DFT results

Al2GeTe4 (#82) / r2SCAN+rVV10 and r2SCAN / frequency of the strongest IR mode: 316 cm^-1 / I_IR of the strongest band: 572 km/mol / summed IR intensity ΣI_IR: 1892 km/mol / maximum polar-mode LO frequency ω_LO: 329 cm^-1
ZnBeTe2 (Pmn21) / r2SCAN+rVV10 and r2SCAN / frequency of the strongest IR mode: 415 cm^-1 / I_IR of the strongest band: 298 km/mol / summed IR intensity ΣI_IR: 1059 km/mol / maximum polar-mode LO frequency ω_LO: 487 cm^-1
CsPdCl3 (Ibam) / r2SCAN+rVV10 and r2SCAN / frequency of the strongest IR mode: 329 cm^-1 / I_IR of the strongest band: 101 km/mol / summed IR intensity ΣI_IR: 306 km/mol / maximum polar-mode LO frequency ω_LO: 349 cm^-1
tungsten molybdenum telluride (W2MoTe6) (#187) / r2SCAN+rVV10 and r2SCAN / frequency of the strongest IR mode: 238 cm^-1 / I_IR of the strongest band: 273 km/mol / summed IR intensity ΣI_IR: 535 km/mol / maximum polar-mode LO frequency ω_LO: 293 cm^-1